YNbO3 (P21, No. 4), no spin by r2SCAN+rVV10 -> ρ 6.08 g/cm³, crystal binding energy relative to isolated atoms 7.28 eV per atom
BaZn2Se3 (Pmn21, No. 31) by r2SCAN+rVV10 -> ρ 5.13 g/cm³, energy relative to competing phases 141 meV/atom, crystal binding energy relative to isolated atoms 3.50 eV per atom
Ba2HgTaO6 (Fm-3m, No. 225) by r2SCAN+rVV10 -> ρ 8.43 g/cm³, energy relative to competing phases 79 meV/atom, crystal binding energy relative to isolated atoms 5.59 eV per atom, DOS at the Fermi level 0.29 per eV per atom
Ni2FeO4 (Fd-3m, No. 227) by r2SCAN -> ρ 5.73 g/cm³, energy relative to competing phases -10 meV/atom, crystal binding energy relative to isolated atoms 4.98 eV per atom, DOS at the Fermi level 0.37 per eV per atom
indium(I) iodide (Fm-3m, No. 225) by r2SCAN -> ρ 4.73 g/cm³, energy relative to competing phases 37 meV/atom, crystal binding energy relative to isolated atoms 2.33 eV per atom [experiment: InI (Cmcm): cohesive energy = 2.35 eV per atom; InI (phase not stated): density = 5.32 g/cm³ (orthorhombic)]
TmMgAgAs2 (P3m1, No. 156) by r2SCAN+rVV10 -> ρ 7.05 g/cm³, energy relative to competing phases 46 meV/atom
Na2SnSCl2 (Imm2, No. 44) by r2SCAN+rVV10 -> ρ 3.15 g/cm³, energy relative to competing phases 98 meV/atom, crystal binding energy relative to isolated atoms 3.41 eV per atom
ScMgPtIn (F-43m) by HSE06 -> ρ 8.66 g/cm³, energy relative to competing phases 92 meV/atom
Sc2O (Fd-3m, No. 227) by r2SCAN -> ρ 3.78 g/cm³, DOS at the Fermi level 0.557 per eV per atom
CuGaTiO4 (C2/m, No. 12), no spin by r2SCAN+U -> ρ 5.24 g/cm³
AlSi4C4N (Pmc21, No. 26) by r2SCAN+rVV10 -> ρ 3.24 g/cm³, energy relative to competing phases 17 meV/atom, crystal binding energy relative to isolated atoms 6.44 eV per atom
AlHfTaO6 (P21/c) by r2SCAN -> ρ 8.33 g/cm³, energy relative to competing phases 48 meV/atom, crystal binding energy relative to isolated atoms 7.24 eV per atom
YScO2Se (P3m1, No. 156) by r2SCAN -> ρ 5.13 g/cm³, energy relative to competing phases 50 meV/atom, crystal binding energy relative to isolated atoms 6.55 eV per atom
CaAl2SiS6 (Cmce, No. 64) by PBEsol -> ρ 2.38 g/cm³, energy relative to competing phases 25 meV/atom
monoclinic GaAlO3 by r2SCAN -> ρ 4.89 g/cm³, energy relative to competing phases 2 meV/atom, crystal binding energy relative to isolated atoms 5.69 eV per atom
BeHfN2 (P3m1, No. 156) by r2SCAN -> ρ 8.61 g/cm³, energy relative to competing phases 154 meV/atom, crystal binding energy relative to isolated atoms 6.38 eV per atom
Sc2SiS (R-3m, No. 166) by r2SCAN -> ρ 3.24 g/cm³, energy relative to competing phases 81 meV/atom, crystal binding energy relative to isolated atoms 5.34 eV per atom, DOS at the Fermi level 0.24 per eV per atom
Sc5Si6 (Cmmm, No. 65) by r2SCAN -> ρ 3.34 g/cm³, energy relative to competing phases 29 meV/atom, crystal binding energy relative to isolated atoms 5.13 eV per atom, DOS at the Fermi level 0.37 per eV per atom
Ti2IrCuGe2 (I-42d, No. 122) by r2SCAN -> ρ 8.34 g/cm³, energy relative to competing phases 17 meV/atom, crystal binding energy relative to isolated atoms 5.30 eV per atom
ordered PbSe0.75S0.25 (Pm-3m, No. 221) by r2SCAN+rVV10 -> ρ 8.05 g/cm³, energy relative to competing phases 9 meV/atom, crystal binding energy relative to isolated atoms 3.61 eV per atom
Mg2CdSb6 (I4122, No. 98) by r2SCAN+rVV10 -> ρ 5.32 g/cm³, energy relative to competing phases 29 meV/atom, crystal binding energy relative to isolated atoms 2.57 eV per atom
Ni4TaNb4Sb3O24 (P1, No. 1) by r2SCAN+U -> ρ 6.27 g/cm³, energy relative to competing phases 17 meV/atom
Y2Pd2O7 (Fd-3m, No. 227) by r2SCAN -> ρ 6.40 g/cm³, energy relative to competing phases -116 meV/atom, crystal binding energy relative to isolated atoms 5.44 eV per atom
CaMgZn2O4 (Cmc21, No. 36) by r2SCAN -> ρ 4.13 g/cm³, energy relative to competing phases 91 meV/atom, crystal binding energy relative to isolated atoms 4.54 eV per atom
Ba3InTa4O12 (Im-3m, No. 229) by r2SCAN -> ρ 8.82 g/cm³, energy relative to competing phases 115 meV/atom, crystal binding energy relative to isolated atoms 6.68 eV per atom, DOS at the Fermi level 0.21 per eV per atom
GaHf2NbO8 (I-42m, No. 121) by PBEsol -> ρ 8.55 g/cm³, energy relative to competing phases 56 meV/atom
In2SbTe4 (R-3m, No. 166) by optB86b-vdW -> ρ 6.49 g/cm³, energy relative to competing phases 23 meV/atom, DOS at the Fermi level 0.29 per eV per atom
vanadium monoxide (R-3, No. 148) by r2SCAN -> ρ 5.40 g/cm³, energy relative to competing phases 23 meV/atom, crystal binding energy relative to isolated atoms 6.00 eV per atom [experiment: VO (Fm-3m): density = 5.6 g/cm³; VO (cubic, Fm-3m): cohesive energy = 6.1555 eV per atom (0 K)]
Y5Si3B (P63/mcm, No. 193) by r2SCAN -> ρ 4.42 g/cm³, energy relative to competing phases 166 meV/atom, crystal binding energy relative to isolated atoms 5.15 eV per atom, DOS at the Fermi level 0.78 per eV per atom
Ca3YSe3I (Pm-3m, No. 221) by r2SCAN+rVV10 -> ρ 4.57 g/cm³, energy relative to competing phases 175 meV/atom, crystal binding energy relative to isolated atoms 4.46 eV per atom, DOS at the Fermi level 0.33 per eV per atom
Mg3(BO3)F3 (P63/m) by r2SCAN+rVV10 -> ρ 3.05 g/cm³, energy relative to competing phases -18 meV/atom, crystal binding energy relative to isolated atoms 5.68 eV per atom [experiment: density = 2.96 g/cm³ (nocerine)]
Ca2Pd6C (Fm-3m, No. 225) by r2SCAN -> ρ 8.57 g/cm³, energy relative to competing phases 30 meV/atom, crystal binding energy relative to isolated atoms 4.52 eV per atom, DOS at the Fermi level 0.19 per eV per atom